PBEsol on r2SCAN geometries predicts that a cobalt substitutional on molybdenum in Mo₃Si [Pm3̄n] (rich limits set by the pure elements or spontaneous vacancies, ignoring other compounds) (remark: not checked against measurements) has a defect formation energy of dissolved Co, Mo-rich chemical potentials, bulk Co reference of 1.11 eV and a defect formation energy of dissolved Co, Si-rich chemical potentials, bulk Co reference of 0.62 eV.

RPBE//rev-vdW-DF2 gives AlH₃/Ni₂Al₃(101̄1) (Al-terminated) (remark: the same calculation in rev-vdW-DF2 missed its lab check on binding energies) a harmonic free energy of adsorption at 10 Pa and 200 °C of -0.67 eV, a harmonic free energy of adsorption at 10 Pa and 300 °C of -0.42 eV and a harmonic free energy of adsorption at 10 Pa and 400 °C of -0.16 eV.

PBEsol ΔSCF on r2SCAN+rVV10 geometries predicts that a surface O atom (bonded to H and Zn, and to In of the adsorbate; 0.5 Å above the adsorbate-free surface's top heavy atom) beside the adsorbed product of the step O-H* + In(acac)3 → O-In(acac)2* + Hacac on ZnO(0001) (wurtzite, hydroxylated, 5.6 bridging OH/nm²) (coverage 0.92 per nm²) (remark: its lab check passed, but had no case like this; the slab has an unscreened polarization field; the slab's own field lowers the top's lines by roughly 0.2 eV against the substrate's; the product may have lower forms) has an EB(O 1s) (adsorbate-free surface E_vac = 0, calibrated to one experimental line) of 534.69 eV and an O 1s core-level shift with respect to the substrate line of 1.17 eV.

hybrid DFT (HSE06) gives an O vacancy near the interface of SiO₂ with the polar basal-plane faces of 4H-SiC, model 3 (5.2 Å into the amorphous SiO2 from interface 2, the C face, (000-1), of 4H-SiC against SiO2, at a site bonded to 2 Si) (remark: one site in one model; this method missed its lab check) a 29Si isotropic hyperfine interaction at the main spin-bearing atom, charge state +1 of -1205.4 MHz.